According to rigid-ion Morse (force field), monoclinic ordered Sn₀.₂₅Ge₀.₂₅Si₀.₅O₂ (space group C2) ((001) biaxial strain, ε = -1.5%) has a volume of 18.6 Å³/atom.
According to PBE+U, GdTlIn8Se6 (space group I4/m) has a volume of 29.6 Å³/atom.